Simulation summary

At the r2SCAN ΔSCF on HSE06 geometries level, a Si atom (bonded to 2 O at 1.63 to 1.77 Å and 2 C at 1.86 to 1.88 Å; 3.2 Å from the defect's centre; 0.7 Å into the 4H-SiC from the interface) at a Si vacancy (charge +1; spin moment 1 μB; 0.7 Å into the 4H-SiC from the interface) in a stack of SiO2 on 4H-SiC(11-20) (remark: atoms' shifts narrowly missed their lab check; one small model of the interface; the mean of any spin-split line; includes a wider rearrangement of the stack; atoms move off their sites; the frozen core made Si's shifts 12% too large in test molecules) shows a Si 2p chemical shift relative to the same atom in the absence of the defect of 1.65 eV.
According to PBEsol ΔSCF on r2SCAN geometries, Ca on Si's site in 4H-SiC [P63mc] (4H polytype, charge -2, on the Si site with 4 C at 1.88 to 1.89 Å, atom: Si with 4 C at 1.79 to 1.93 Å, 3.1 Å from the defect) (remark: such values missed their lab check; the frozen core may make Si's shifts 10 to 20% too large) has a Si 2p core-level shift relative to the same site in the perfect crystal of -0.99 eV and a Si 2p core-level shift with respect to the site-averaged pristine bulk value of -0.97 eV.